First-principles data

Crystal & Space group & System & Theory & Remark & Result \\
\hline
monoclinic ZrO2 & P21/c & N on O's site next to Ta on Zr's site, charge -1, spin 1/2, on the O site with 4 Zr at a mean 2.21 Å, about C1 symmetry, nucleus: Zr with 6 O at 2.07 to 2.32 Å and 1 N at 2.19 Å, 3.26 Å from the atom with the most spin & DD-PBE0 on HSE06 geometries & hardly checked against measurements for such a metal; the isotropic part lacks core polarization & axial ⁹¹Zr hyperfine coupling b (A∥ = a + 2b) 2.25 MHz \\
α-cristobalite SiO2(101) with 4.9 single silanols per nm² & - & band of the O-H stretch of hydrogen-bonded OH bonded to Si (one mode per cell) at the reacting site after the step O-Ru(C5H5)* + HCOOH → O-Ru(O2CH)* + CpH (earlier: RuCp2 binds at O-H and loses Cp as CpH), 1.6 nm² cell & rev-vdW-DF2 & such values missed their lab check in r2SCAN+rVV10; the product may have lower forms & harmonic wavenumber 3339 cm-1 \\
Ge & Fd$\bar{3}$m & Fe dopant on the Ge lattice site at the Shockley partial with 90° between its line and Burgers vector, Burgers vector 1/6⟨112⟩, line along ⟨110⟩, glide plane (111), core structure: glide set, with the double-period reconstruction, one defect per 16.1 Å of line & DFT (r2SCAN) & this method missed its lab check in Si & binding energy to the dislocation (positive if they attract, Fermi level 0.02 eV above the valence band) 0.69 eV; binding energy to the dislocation (positive if they attract, Fermi level 0.24 eV above the valence band) 0.71 eV \\
CH$_{2}$C(C)O* → CH$_{2}$CC* + O* step on a η2-CuAl(001) slab with Al/Cu termination, Miller indices referred to axes b < c < a & - & - & r2SCAN+rVV10//rev-vdW-DF2 & not checked against measurements & reaction energy (each species adsorbed separately) 0.14 eV \\
V_Si near the interface of HfO$_{2}$-capped SiO$_{2}$ on Si(110) & - & 2.7 Å into the Si from interface 4, the lower (110) face of Si against SiO2, at a site bonded to 4 Si, Fermi level at the VBM of Si, against Si & HISS & one site in one model; a nearby site is lower; a lower state of another sort isn't counted; not checked against measurements & formation energy (charge 0) 3.63 eV \\
a shorted capacitor of wurtzite Al0.67Sc0.33N (0001) between Pt(111) electrodes & - & 8 cation planes thick, ordered alloy with zigzag chains of the rarer cation, fcc Pt strained to fit the film, abrupt single-domain model, with W in place of the metal of the electrode's first plane at its top interface, polarized toward the top interface, at the interface that the polarization points away from & r2SCAN+rVV10 & not checked against measurements; an electrode reconstructed & distance from the film's outermost cations to the electrode's first plane 2.56 Å; buckling of the electrode's first plane 0.40 Å; Bader charge of the nearer half of the electrode -0.01 e/nm²; mean Bader charge of the film's outermost N -1.82 e; greatest height of the film's N beyond its outermost cations 0.49 Å \\
melt-quenched amorphous InGaZnO$_{4}$ (quench rate 270 K/ps) & - & O atom (bonded to 1 In and 3 Zn; 3.21 Å from the defect) at an O vacancy with one H 4.0 Å away (charge -1; as H on metal; the missing O was bonded to 2 In and 1 Ga; the metals nearest to the vacant site are Zn at 1.7 Å, In at 2.0 Å, In at 2.5 Å, Zn at 3.0 Å and Ga at 3.5 Å) & DFT (r2SCAN) & such values missed their lab check; a learned potential made the glass; it may ionize in a larger cell; metals trap two of the electrons, and in HSE06 such forms are almost never as stable as charge +1; the sign means little, as η is near 1 & quadrupole coupling C_Q of ¹⁷O 2.25 MHz; field-gradient asymmetry η 0.94 \\
bare rutile TiO$_{2}$(110) & - & ordered monolayer of the phosphonic acid C4H11O3P (R-PO(OH)2 → RPO3H* + H*, R = butyl, H* on a surface anion), 2.61 × 10¹⁴ molecules/cm², 1 per cell & rev-vdW-DF2 & not checked against measurements; sensitive to the slab's thickness & reaction energy per molecule (from the uncoated surface and the gas, negative if favourable) -2.86 eV; reaction energy per area (from the uncoated surface and the gas, negative if favourable) -7.5 eV/nm² \\
pristine α-Al$_{2}$O$_{3}$(0001) & - & Al atom (bonded to 3 N, and to 3 O of the surface) of intact adsorbed Al(NMe2)3, θ = 0.73 nm⁻² & HSE06 ΔSCF on r2SCAN+rVV10 geometries & its lab check passed, but had no case like this; partly dissociated, with a bond stretched by over 18%; its calibration, in a metal, may not carry over & core-level Al 2p3/2 binding energy (from the vacuum level of the adsorbate-free surface, calibrated to one measured line) 79.78 eV \\
hexafluoroacetylacetone (enol) adsorbed on hydroxylated monoclinic HfO2(-111), with 2.3 terminal OH, 2.3 bridging OH and 2.3 H2O per nm² & - & coverage 0.76 per nm², reacted: split into C5HO2F6 (on Hf) and H (on O), 1 O-H bond opened & HSE06-D3//r2SCAN+rVV10 & not checked against measurements; other products may be lower & reactive adsorption energy from the gas (negative if exothermic) -1.57 eV \\
In-Ga-O in the amorphous phase (In:Ga at. ratio 1:1) & - & O atom (bonded to 2 In and 1 Ga; 3.41 Å from the defect) at an O vacancy with one H 3.3 Å away (charge -1; as H on metal; the missing O was bonded to 1 In and 2 Ga; the metals nearest to the vacant site are In at 1.5 Å, Ga at 1.7 Å, Ga at 2.7 Å, Ga at 3.5 Å and In at 3.7 Å) & HSE06 on r2SCAN geometries & such values missed their lab check; a learned potential made the glass; metals trap two of the electrons, and in HSE06 such forms are almost never as stable as charge +1 & quadrupole coupling C_Q of ¹⁷O 5.67 MHz \\
reaction 4 Al(CH3CH(CH2)CH3)3(g) + TiCpCl3(g) → TiAl(s) + 3 AlCl(g) + 12 CH3C(CH2)CH3(g) + 5/3 CH3CCH(g) + 31/6 H2(g) & - & - & rev-vdW-DF2 & this method missed its lab check, putting depositions too far uphill & electronic reaction energy 15.56 eV; reaction free energy with each gas at 1 bar (200 °C) 1.47 eV; reaction free energy with each gas at 1 bar (300 °C) -1.07 eV; reaction free energy with each gas at 1 bar (400 °C) -3.62 eV \\